Relaxed structures from a DFT study of the reaction Si2H6* → SiH3SiH2* + H* on Si-terminated NbSi2(10-12) precovered with 6.5 Br per nm²

They can include metastable forms and reference structures, such as a clean host or a free molecule. Learned potentials proposed many of the starting structures, and made any amorphous part.

A slab (Br10Nb27Si60), relaxed in rev-vdW-DF2 with the first 45 atoms held:
97
Lattice="14.3393 0 0 -4.658 10.7008 0 0 0 25" pbc="T T F"
Si 10.837 1.617 6
Si 6.56 2.243 6.037
Si -0.275 5.184 6
Si 9.787 5.81 6.037
Si 2.952 8.751 6
Si -1.325 9.377 6.037
Si 13.782 0.504 6.487
Si 2.67 4.071 6.487
Si 5.897 7.638 6.487
Nb 8.364 0.541 6.881
Si 4.105 1.081 6.863
Nb 11.592 4.108 6.881
Si 7.332 4.648 6.863
Nb 0.479 7.674 6.881
Si 10.559 8.215 6.863
Nb 0.284 2.986 7.313
Nb 3.511 6.553 7.313
Nb 6.738 10.12 7.313
Nb 1.702 0.082 7.744
Nb 4.929 3.648 7.744
Nb 8.156 7.215 7.744
Si 9.119 3.031 7.763
Si -1.993 6.598 7.763
Si 1.234 10.165 7.763
Si 12.238 1.901 8.138
Si 1.126 5.468 8.138
Si 4.353 9.035 8.138
Si 6.803 2.023 8.588
Si 2.526 2.649 8.626
Si 10.03 5.59 8.588
Si 5.753 6.216 8.626
Si -1.082 9.157 8.588
Si 8.981 9.783 8.626
Si 9.748 0.911 9.076
Si -1.364 4.478 9.076
Si 1.863 8.045 9.076
Nb 4.331 0.947 9.47
Si 0.071 1.487 9.451
Nb 7.558 4.514 9.47
Si 3.298 5.054 9.451
Nb 10.785 8.081 9.47
Si 6.525 8.621 9.451
Nb 10.589 3.393 9.901
Nb -0.523 6.96 9.901
Nb 2.704 10.526 9.901
Nb 12.015 0.495 10.289
Si 5.082 3.45 10.35
Nb 0.896 4.059 10.271
Si 8.304 6.99 10.325
Nb 4.125 7.646 10.341
Si -2.789 10.569 10.324
Si 8.222 2.278 10.72
Si 11.435 5.867 10.705
Si 0.277 9.441 10.686
Si 12.844 3.067 11.136
Si 4.984 10.25 11.117
Si 2.716 2.433 11.24
Si 1.734 6.638 11.199
Si 9.187 9.552 11.205
Si 5.899 5.987 11.269
Si -2.178 8.461 11.743
Si 5.742 1.32 11.774
Si 8.966 4.883 11.752
Nb 0.283 1.389 11.986
Nb 3.464 4.948 12.036
Nb 6.796 8.56 11.963
Si 2.406 8.977 12.013
Si 10.492 1.855 12.107
Si -0.686 5.399 12.157
Nb 3.349 0.225 12.436
Nb 6.617 3.751 12.441
Nb 9.798 7.352 12.423
Nb 11.234 4.354 12.841
Nb 0.05 7.949 12.825
Si 12.335 0.383 12.88
Nb 8.056 0.726 12.87
Si 1.094 3.768 12.869
Si 4.495 8.473 12.975
Si 4.244 2.78 13.144
Si 7.458 6.336 13.098
Si -3.681 9.909 13.129
Si 8.941 3.059 13.491
Si -2.262 6.683 13.499
Si 1.002 10.224 13.511
Si 13.131 2.772 13.749
Si 1.37 5.944 13.825
Si 5.637 10.387 13.942
Br 3.907 6.538 14.358
Br 3.318 1.532 14.937
Br 9.638 8.712 14.903
Br 6.801 5.013 14.969
Br 6.892 0.315 15.345
Br -1.215 7.76 15.301
Br 10.151 3.863 15.353
Br -0.86 2.095 15.915
Br 1.233 5.189 16.012
Br 5.968 9.895 16.138
